{"formula": "Mn4N", "sg": "Pm-3m", "xc": "GGA-PBEsol", "remark": "doubtful", "density of states within about 0.2 eV of the Fermi energy [states/eV per atom]": 0.964, "spin polarization near EF [%]": 59.02, "Hill shear modulus [GPa]": 168.9, "E_Hill [GPa]": 414.8, "elastic stiffness constant C11 [GPa]": 555.6, "elastic stiffness constant C12 [GPa]": 103.4}
{"formula": "CuPd3", "sg": "I4/mmm", "xc": "GGA-PBEsol", "density of states within about 0.2 eV of the Fermi energy [states/eV per atom]": 1.283, "Fermi-surface average of vF [10⁵ m/s]": 2.407, "Hill shear modulus [GPa]": 56.86, "E_Hill [GPa]": 155.4, "elastic stiffness constant C11 [GPa]": 232.2, "elastic stiffness constant C12 [GPa]": 184.2}
{"formula": "NbTaN2", "sg": "P-6m2", "xc": "LDA+SOC", "density of states within about 0.2 eV of the Fermi energy [states/eV per atom]": 0.193, "Fermi-surface average of vF [10⁵ m/s]": 4.595}
{"formula": "CoAl3", "sg": "Pm-3m", "case": "+3% uniaxial strain along [111]", "xc": "r²SCAN", "density of states within about 0.2 eV of the Fermi energy [states/eV per atom]": 0.340, "strain energy Es [meV per atom]": 6.711, "uniaxial normal stress (compression negative) [GPa]": 5.402}
{"formula": "Al2AgCo", "sg": "P4/mmm", "xc": "GGA-PBEsol", "density of states within about 0.2 eV of the Fermi energy [states/eV per atom]": 0.341, "Fermi-surface average of vF [10⁵ m/s]": 6.230, "spin polarization near EF [%]": 5.00}
{"formula": "Nb2Ta2C3Si", "sg": "R3m", "xc": "r2SCAN+rVV10", "density of states within about 0.2 eV of the Fermi energy [states/eV per atom]": 0.504}
{"formula": "Tl3La", "sg": "Pm-3m", "case": "lattice fixed to that of LaIn3", "xc": "LDA", "density of states within about 0.2 eV of the Fermi energy [states/eV per atom]": 0.505}
{"formula": "IrAs", "sg": "P63/mmc", "xc": "LDA", "density of states within about 0.2 eV of the Fermi energy [states/eV per atom]": 0.550, "Fermi-surface average of vF [10⁵ m/s]": 6.799}
{"formula": "MnSSe", "sg": "P2/m", "xc": "vdW-DF-C09", "density of states within about 0.2 eV of the Fermi energy [states/eV per atom]": 0.538, "spin polarization near EF [%]": -23.67, "largest single-site spin moment (m_max) [μB]": 2.845}
{"formula": "Sn2GeSi", "sg": "Pmm2", "xc": "GGA-PBE", "remark": "doubtful", "density of states within about 0.2 eV of the Fermi energy [states/eV per atom]": 0.058}
{"formula": "WTaS2Se2", "sg": "P3m1", "case": "+1.5% biaxial strain parallel to (0001)", "xc": "GGA-PBE", "density of states within about 0.2 eV of the Fermi energy [states/eV per atom]": 0.429}
{"formula": "BaCo2As2", "sg": "I4/mmm", "case": "at 20 GPa", "xc": "optB88-vdW", "density of states within about 0.2 eV of the Fermi energy [states/eV per atom]": 0.735}